* polar orthorhombic (Pca21) Hf0.5Zr0.5O2 with N on 3.12% of the anion sites and compensating vacancies on 1.56% of the O sites, (001) film at -2% biaxial strain, one quasi-random Hf16Zr16O61N2 cell, single domain, axis 1 the long one and 3 along the polarization as counted from fluorite: r2SCAN+rVV10 clamped-ion elastic constant C33 459 GPa